First-principles data

[MACE-MPA-0 (machine-learned potential)] CoSc2SnO6 [P-6m2]: C44 = 66.57 GPa
[GGA-PBE] MnSiN2 [Cm, #8], -4.5% uniaxial strain along [001], other dimensions held: largest local spin magnetic moment μ_spin = 2.127 Bohr magnetons
[HSE06@PBE] Pb2MgF6 [P-3m1, #164], on the lattice of Ca2MgF6: calculated E_g (direct) = 5.811 eV
[r²SCAN+D3(BJ)] ordered Mg0.5Zn0.5Te [P3m1, #156]: V/N = 30 Å3/atom